Calculated properties

[MACE-MPA-0 (machine-learned potential)] TaMo5 (Cmmm): volume = 16.1 Å³ per atom